First-principles data

Calculations on orthorhombic Zr4Ta4Al3Ga [#38] with HSE12+SOC yield a calculated electronic band gap of 0.00 eV. With r²SCAN, we obtain for orthorhombic BaSrPt2O6 [#38] a volume per atom of 13.1 Å3/atom. Calculations on Cu3Ni [I4/mmm] (on the lattice of Cu3Al) with r²SCAN yield a mean nearest-neighbor separation of 2.558 angstrom and a mean distance between the nickel site and the 12 closest atoms of 2.574 angstrom. Calculations on orthorhombic Cu2CdGeSe2Te2 [#42] with PET-MAD-S 1.6 (machine-learned potential) yield a volume per atom of 25.9 Å3/atom. With LDA, we obtain for cubic HfTiMo2 [#225] a volume per atom of 16.0 Å3/atom. With r²SCAN, we obtain for orthorhombic BaCaNb2B8 [#71] a volume per atom of 11.3 Å3/atom. With rev-vdW-DF2, we obtain for cubic Rb2KIrBr6 [#225] a highest phonon frequency at q = 0 for the cell used in the calculation of 229.1 cm⁻¹, a Poisson's ratio ν_H in the Hill approximation of 0.306, a polycrystalline longitudinal sound velocity of 2.685 km s⁻¹, an aggregate shear-wave velocity V_S of 1.419 km s⁻¹ and a Debye characteristic temperature from elastic data of 145.8 K. Calculations on tetragonal TiSi (titanium monosilicide) [#123] (on the lattice of TiAl) with LDA yield a lowest ω_opt(Γ) (< 0 if imaginary) of 165.5 cm⁻¹. Calculations on trigonal Hg3Be3Se4Te2 [#156] with WC yield a calculated electronic band gap of 0.00 eV. With HSE06, we obtain for hexagonal NaZnAs [#187] an E_form of -0.47 eV atom⁻¹. With WC, we obtain for cubic perovskite BaMoO3 [Pm-3m] (+0.5% uniaxial strain along [001]) a volume per atom of 13.0 Å3/atom. With PET-OMat-S (machine-learned potential), we obtain for triclinic Ag4TeS7 [#1] a volume per atom of 24.1 Å3/atom.